First-principles data

Pd4CuGa (C2/m) by r2SCAN → computed band gap E_g 0.00 eV
KCr3O8 (C2/m) by HSE06 → magnetization M 0.00 μ_B/atom